Calculations on Mg4NbRh5 [P4/mmm] with PET-OMAD-S (machine-learned potential) yield a ΔE_f of -0.44 eV atom⁻¹.
With PBEsol, we obtain for the (001) surface of YCuS2 [P212121] (12.4 Å film) a surface formation energy of 0.63 J/m2.